Simulation summary

- rock-salt CrN (Fm-3m), Ge substituting for Cr, 1 in 16: HSE03 (remark: not the ground state) average DOS within approximately ±0.4 eV of the Fermi level 0.078 states/eV per atom, spin polarization near the Fermi level -18.71 %, net spin magnetisation per cell 44.42 Bohr magnetons, maximum spin magnetic moment on a single atom 2.673 Bohr magnetons
- SrTaIr2Al (I-4m2): DFT-HSE06 average DOS within approximately ±0.4 eV of the Fermi level 0.538 states/eV per atom
- L12 FePt3, Sc_Fe, on 1 of 8 sublattice sites: DFT-PBEsol (remark: not the ground state) average DOS within approximately ±0.4 eV of the Fermi level 1.019 states/eV per atom, spin polarization near the Fermi level -34.16 %, net spin magnetisation per cell 29.81 Bohr magnetons, maximum spin magnetic moment on a single atom 3.296 Bohr magnetons
- Ca3LaPt8 (Cm): DFT-r2SCAN average DOS within approximately ±0.4 eV of the Fermi level 0.567 states/eV per atom
- TaW3S2Se6 (P-6m2), P_Se (site 1 of 3), on 1 of 18 sublattice sites: r2SCAN+D3(BJ) average DOS within approximately ±0.4 eV of the Fermi level 0.166 states/eV per atom
- Ba5Ca (Amm2), V_Ca^{0}, supercell of 36 atoms: HSE12 average DOS within approximately ±0.4 eV of the Fermi level 1.232 states/eV per atom
- Hf2S (P63/mmc), B_S, on 1 of 8 sublattice sites: DFT-HSE06 average DOS within approximately ±0.4 eV of the Fermi level 0.242 states/eV per atom
- Nb5S4 (I4/m): DFT-r2SCAN average DOS within approximately ±0.4 eV of the Fermi level 0.474 states/eV per atom
- Sc3GaO (P63/mmc), Al substituting for Ga, 1 in 6: DFT-r2SCAN average DOS within approximately ±0.4 eV of the Fermi level 0.772 states/eV per atom
- orthorhombic PtSi, Al_Pt, on 1 of 16 sublattice sites: DFT-r2SCAN (remark: doubtful) average DOS within approximately ±0.4 eV of the Fermi level 0.243 states/eV per atom
- Y2Au3Zn4Al (C222), Hg_Au (8-fold site), on 1 of 9 sublattice sites: DFT-HSE06 average DOS within approximately ±0.4 eV of the Fermi level 0.386 states/eV per atom
- Ti2InS (R-3m), Br_S, 14.3% Br-doped: DFT-HSE06 average DOS within approximately ±0.4 eV of the Fermi level 0.622 states/eV per atom
- PdAuSb4 (P4/mmm): DFT-r2SCAN average DOS within approximately ±0.4 eV of the Fermi level 0.382 states/eV per atom, single-crystal elastic constant C11 95.68 GPa, single-crystal elastic constant C12 87.53 GPa, single-crystal elastic constant C13 75.94 GPa, single-crystal elastic constant C33 108.3 GPa, single-crystal elastic constant C44 -0.47 GPa
- HfZrTaSe6 (R3): DFT (LDA) average DOS within approximately ±0.4 eV of the Fermi level 0.399 states/eV per atom
- TiRuAgAl (I-4m2): r2SCAN+SOC average DOS within approximately ±0.4 eV of the Fermi level 0.696 states/eV per atom
- Nb2Si3C5 (P3m1): HISS average DOS within approximately ±0.4 eV of the Fermi level 0.238 states/eV per atom
- Mg2Sc2Ir4B (I4/mmm), Al_Mg, on 1 of 8 sublattice sites: DFT-r2SCAN average DOS within approximately ±0.4 eV of the Fermi level 0.268 states/eV per atom
- CoNiCu (P4mm), Co_Ni^{0} (next to 4 Cu and 8 Ni), supercell of 54 atoms: DFT-PBEsol average DOS within approximately ±0.4 eV of the Fermi level 1.155 states/eV per atom, spin polarization near the Fermi level -62.78 %, maximum spin magnetic moment on a single atom 1.730 Bohr magnetons
- Hf2TiRh2NiAl3 (Amm2): DFT-r2SCAN average DOS within approximately ±0.4 eV of the Fermi level 0.457 states/eV per atom
- Ta2CoAl3 (P63/mmc): optPBE-vdW average DOS within approximately ±0.4 eV of the Fermi level 0.715 states/eV per atom
- D022 VPt3, Sc_Pt (site 2 of 2), on 1 of 27 sublattice sites: r2SCAN+D3(BJ)-ATM average DOS within approximately ±0.4 eV of the Fermi level 0.770 states/eV per atom, spin polarization near the Fermi level 41.21 %, net spin magnetisation per cell 10.24 Bohr magnetons, maximum spin magnetic moment on a single atom 1.531 Bohr magnetons
- Y6RhIn2 (P-62m), Y_In^{0}, supercell of 27 atoms: DFT-r2SCAN average DOS within approximately ±0.4 eV of the Fermi level 1.206 states/eV per atom
- Cs2TaI6 (Fm-3m): OFR2 average DOS within approximately ±0.4 eV of the Fermi level 0.781 states/eV per atom
- Sc4CSb2 (I4/mmm), V_Sc^{0} (10-fold site), supercell of 35 atoms: SCAN+rVV10 average DOS within approximately ±0.4 eV of the Fermi level 0.644 states/eV per atom
- HfTaSSe3 (P3m1), V_Hf^{0}, supercell of 24 atoms: HSE06+D3(BJ) average DOS within approximately ±0.4 eV of the Fermi level 0.488 states/eV per atom
- Sr2RuPt3Ge4 (P-4m2), Sr_Pt^{0} (5-fold site), supercell of 30 atoms: DFT-HSE06 average DOS within approximately ±0.4 eV of the Fermi level 0.296 states/eV per atom
- Sr2RhNi3Sb4 (C222), Cu_Ni (4-fold site), on 1 of 9 sublattice sites: DFT-HSE06 average DOS within approximately ±0.4 eV of the Fermi level 0.415 states/eV per atom
- SrCaNb2O6 (I-42m): DFT-r2SCAN average DOS within approximately ±0.4 eV of the Fermi level 0.287 states/eV per atom
- Sc6PtSe5 (C2/m), V_Se^{0} (site 1 of 3), supercell of 36 atoms: HLE17 average DOS within approximately ±0.4 eV of the Fermi level 0.689 states/eV per atom
- TiV2MoN4 (P3m1), v_Mo^{0}, supercell of 32 atoms: DFT-r2SCAN average DOS within approximately ±0.4 eV of the Fermi level 0.471 states/eV per atom
- Zr3PtNi2Zn3 (P31m), Zn_Ni^{0}, supercell of 27 atoms: DFT-r2SCAN average DOS within approximately ±0.4 eV of the Fermi level 0.642 states/eV per atom
- Mg2Ir5GaB2 (P4/mbm): rev-vdW-DF2 average DOS within approximately ±0.4 eV of the Fermi level 0.300 states/eV per atom